Simulation summary

transition-state theory on r2SCAN+rVV10 gives isopropoxodimethylaluminium adsorbed on a full inhibitor layer of aniline (bound by aniline → C6H6N* + ½ H2; 1.9 per nm²) on clean (0001) surface of ruthenium (1.57 nm² supercell, gas pressure 10 Pa) (remark: not checked against measurements; with estimated vibrations) a log10 of the fractional coverage of physisorbed or chemisorbed intact molecules in equilibrium with the gas at 250 °C, not counting reactions of 0.0.
transition-state theory on r2SCAN+rVV10 gives bis(ethylcyclopentadienyl)ruthenium adsorbed on a full inhibitor layer of isopropanol (bound by iPrOH → C3H7O* + ½ H2; 5.0 per nm²), less one molecule per cell, on clean (100)-oriented TiN surface (1.78 nm² supercell, gas pressure 10 Pa) (remark: not checked against measurements; with estimated vibrations) a log10 of the fractional coverage of physisorbed or chemisorbed intact molecules in equilibrium with the gas at 250 °C, not counting reactions of -8.6.
transition-state theory on optB88-vdW//r2SCAN+rVV10 predicts that (cyclopentadienyl)tris(dimethylamido)hafnium adsorbed on a full inhibitor layer of isopropanol (bound by iPrOH + OH* → C3H7O* + H2O; 5.0 per nm²) on a-HfO₂ with an OH site density of 6.7 sites/nm² (1.19 nm² supercell, gas pressure 10 Pa) (remark: not checked against measurements; one patch of a glass that a learned potential made; with estimated vibrations) has a log10 of the fractional coverage of physisorbed or chemisorbed intact molecules in equilibrium with the gas at 250 °C, not counting reactions of -6.2.
transition-state theory on r2SCAN+rVV10 predicts that HfCl4 adsorbed on a full inhibitor layer of bis(dimethylamino)dimethylsilane (bound by SiMe2(NMe2)2 + 2 H* → SiC4H13N* + C2H7N; 2.0 per nm²), less one molecule per cell, on amorphous WO₃ with 4.1 × 10¹⁴ OH/cm² (model of W native oxide) (1.46 nm² supercell, gas pressure 10 Pa) (remark: not checked against measurements; one patch of a glass that a learned potential made; with estimated vibrations) has a log10 of the fractional coverage of physisorbed or chemisorbed intact molecules in equilibrium with the gas at 250 °C, not counting reactions of 0.0.
transition-state theory on optB88-vdW//r2SCAN+rVV10 gives Mo(C6H6)2 adsorbed on a full inhibitor layer of acetic acid (bound by AcOH + NH2* → C2H3O2* + NH3; 4.3 per nm²), less one molecule per cell, on amorphous Si₃N₄ surface with 4.3 NH₂ nm⁻² and 4.3 NH nm⁻² (1.16 nm² supercell, gas pressure 10 Pa) (remark: not checked against measurements; a structure isn't fully relaxed; one patch of a glass that a learned potential made; the slab has a lower form; with estimated vibrations) a log10 of the fractional coverage of physisorbed or chemisorbed intact molecules in equilibrium with the gas at 250 °C, not counting reactions of -3.5.
transition-state theory on rev-vdW-DF2//r2SCAN+rVV10 gives dicarbonyl(cyclopentadienyl)(ethyl)ruthenium adsorbed on methyl-terminated amorphous SiO₂ with residual OH (2.8 Si-CH₃ and 1.4 OH per nm²), a model of SiOCH (1.45 nm² supercell, gas pressure 10 Pa) (remark: not checked against measurements; one patch of a glass that a learned potential made; the slab may have a lower form) a log10 of the fractional coverage of physisorbed or chemisorbed intact molecules in equilibrium with the gas at 250 °C, not counting reactions of -8.6.
transition-state theory on ωB97M-V//r2SCAN+rVV10 gives bis(tert-butylimido)bis(dimethylamido)molybdenum adsorbed on a full inhibitor layer of acetylacetone (enol) (bound by Hacac + OH* → C5H7O2* + H2O; 3.6 per nm²), less one molecule per cell, on a-Al₂O₃ with an OH site density of 7.2 sites/nm² (1.11 nm² supercell, gas pressure 10 Pa) (remark: not checked against measurements; crowded by its periodic images; one patch of a glass that a learned potential made; the slab has a lower form; with estimated vibrations) a log10 of the fractional coverage of physisorbed or chemisorbed intact molecules in equilibrium with the gas at 250 °C, not counting reactions of -4.7.
transition-state theory on r2SCAN+rVV10 gives HfCl4 adsorbed on a full inhibitor layer of pentanenitrile (bound by BuCN → C5H8N* + ½ H2; 2.7 per nm²) on clean (110) surface of tungsten (1.48 nm² supercell, gas pressure 10 Pa) (remark: not checked against measurements; it binds more strongly between the inhibitors; rates may be too high at low temperature; with estimated vibrations) a log10 of the fractional coverage of physisorbed or chemisorbed intact molecules in equilibrium with the gas at 250 °C, not counting reactions of -8.3.
transition-state theory on rev-vdW-DF2//r2SCAN+rVV10 predicts that HfCl4 adsorbed on a full inhibitor layer of 1,2,4-triazole (bound by triazole → C2H2N3* + ½ H2; 5.4 per nm²) on bare Cu(111) (1.48 nm² cell, gas at 10 Pa) (remark: not checked against measurements; with estimated vibrations) has a log10 of the fractional coverage of physisorbed or chemisorbed intact molecules in equilibrium with the gas at 250 °C, not counting reactions of 0.0.
transition-state theory on rev-vdW-DF2//r2SCAN+rVV10 gives MoCl5 adsorbed on a full inhibitor layer of pyrrole (bound by pyrrole → C4H4N* + ½ H2; 4.6 per nm²), less one molecule per cell, on bare Mo(110) (1.54 nm² cell, gas at 10 Pa) (remark: not checked against measurements; the inhibitors move aside, over an unknown barrier; with estimated vibrations) a log10 of the fractional coverage of physisorbed or chemisorbed intact molecules in equilibrium with the gas at 400 °C, not counting reactions of 0.0.
transition-state theory on optB88-vdW//r2SCAN+rVV10 gives tricarbonyl(trimethylenemethane)ruthenium adsorbed on a full inhibitor layer of 3-hexyne (bound by hexyne + H* → C6H11*; 2.8 per nm²) on Cu₂O(100) slab with 5.6 bridge-bonded OH per nm² (native Cu oxide model) (1.43 nm² supercell, gas pressure 10 Pa) (remark: not checked against measurements; with estimated vibrations) a log10 of the fractional coverage of physisorbed or chemisorbed intact molecules in equilibrium with the gas at 250 °C, not counting reactions of -8.1.
transition-state theory on ωB97M-V//r2SCAN+rVV10 gives Si2H6 adsorbed on H-terminated Si₀.₅Ge₀.₅(100)-(2×1) (one H per dimer atom) (1.22 nm² supercell, gas pressure 10 Pa) (remark: not checked against measurements; one random arrangement of the alloy) a log10 of the fractional coverage of physisorbed or chemisorbed intact molecules in equilibrium with the gas at 250 °C, not counting reactions of -7.3.